* AgK5O2Pd (space group P4/mmm): LDA (remark: doubtful: the gap is so narrow that the bands may be crossed or inverted) theoretical minimum direct band gap 0.108 eV
* HgN4H8Cl2 (space group C2/m), on the lattice of ZnN4H8Cl2: DD-r2SCANH theoretical minimum direct band gap 5.825 eV, median photon energy hν for optical transitions 12.85 eV